Computed values

crystal	case	functional	remark	n-type SBH difference between polarization states (away from minus toward the electrode) [eV]
wurtzite Al<sub>0.67</sub>Sc<sub>0.33</sub>N(0001) capacitor with short-circuited Pt(111) electrodes	8 cation planes thick, ordered alloy with zigzag chains of the rarer cation, fcc Pt strained to fit the film, abrupt single-domain model, with Mo in place of the metal of the electrode's first plane at its top interface, at the top electrode	RPBE on r2SCAN+rVV10 geometries	the same calculation in r2SCAN+rVV10 missed its lab check; an electrode reconstructed; includes any change in the interface's bonding	-0.65